Computed values

SiO2(10-10) (α-quartz) hydroxylated with 7.6 vicinal silanols per nm², C atom (in C5H16NSi, which has no bond to the surface; bonded to 3 H and Si; C-Si 1.86 Å) of reacted SiMe3(NMe2) (turned into C5H16NSi (with H from the slab, with no bond to the surface)), adsorption density 0.76 nm⁻²
functional: r²SCAN ΔSCF on r²SCAN+rVV10 geometries
remark: not checked against measurements; other products may be lower
C 1s binding energy shift vs. C bound to 3 H and Si in gas-phase DMATMS: 1.33 eV
ΔBE_initial(C 1s) vs. C bonded to 3 H and Si in SiMe3(NMe2)(g): 1.88 eV
final-state (relaxation) part of the C 1s binding-energy shift vs C bound to 3 H and one Si in gaseous (dimethylamino)trimethylsilane: -0.55 eV